Hf2GeSiO8 [C2/m] / DFT (PBEsol) / atomic volume: 10.5 Å^3/atom
Ge3Si [P3m1] / GFN1-xTB (tight binding) / min. optical phonon freq. at Γ (imag. as negative): 55.34 cm-1